TiTaGe2 (space group Pmm2), -1% biaxial strain in the (100) plane
functional: SCAN
density of states within about 0.2 eV of the Fermi level: 0.424 states/eV per atom
mean Fermi velocity: 6.130 10⁵ m/s